{"formula": "Ba1 Cd2 P2", "sg": "P-3m1", "xc": "DFT (r2SCAN)", "volumetric mass density [g/cm³]": 5.48, "signed distance to the hull of all other phases (positive above) [meV atom⁻¹]": -85, "cohesive energy [eV atom⁻¹]": 2.95}
{"formula": "As3 O6 Sb1", "sg": "P2_13", "xc": "hybrid DFT (HSE06)", "net spin moment [μB per atom]": 0.00}
{"formula": "Ba1 N5 Ta2 Y1", "sg": "P4/mmm", "xc": "HSEsol", "net spin moment [μB per atom]": 0.00}
{"formula": "Ba3 Ce1 O6 Ru1", "sg": "R-3c", "xc": "DFT (r2SCAN)", "mean atomic volume [Å^3/atom]": 16.4}
{"formula": "RhSbSe", "sg": "P213", "xc": "DFT (r2SCAN)", "bulk modulus K [GPa]": 123}
{"formula": "La3Al2I4", "sg": "P21/m", "xc": "DFT (r2SCAN)", "bulk modulus K [GPa]": 15}
{"formula": "Ca1 Mo5 O8", "sg": "P2_1/c", "xc": "DFT (r2SCAN)", "volumetric mass density [g/cm³]": 6.70, "cohesive energy [eV atom⁻¹]": 5.92}
{"formula": "Co5Ir", "sg": "P-62m", "case": "(11-21) surface", "xc": "DFT (r2SCAN)", "E_surf [J m⁻²]": 2.48}
{"formula": "Cl2 F1 In1", "sg": "Immm", "xc": "r2SCAN+rVV10", "bulk modulus K [GPa]": 30}
{"formula": "NdTaO4", "sg": "P2/c", "xc": "r2SCAN+rVV10", "formation enthalpy [eV atom⁻¹]": -3.56}
{"formula": "(01-11) Bi2 Sb1 surface", "sg": "P-3m1", "xc": "r2SCAN+rVV10", "E_surf [J m⁻²]": 0.44}
{"formula": "zinc-blende ZnS", "xc": "DFT (r2SCAN)", "computed Eg^dir [eV]": 2.70, "observed": "band gap = 3.7 eV (zinc blende)"}
{"formula": "B1 N2 Nd1", "sg": "P2_1", "xc": "r2SCAN+rVV10", "bulk modulus K [GPa]": 133}
{"formula": "Al3 B1 C1", "sg": "P6_3cm", "xc": "hybrid DFT (HSE06)", "computed E_gap [eV]": 1.04}
{"formula": "B1 H1 N1", "sg": "Cm", "xc": "r2SCAN+D4", "formation enthalpy [eV atom⁻¹]": -0.84}
{"formula": "(0001) Re5 Ti2 W1 surface", "sg": "R-3m", "xc": "DFT (r2SCAN)", "E_surf [J m⁻²]": 3.37}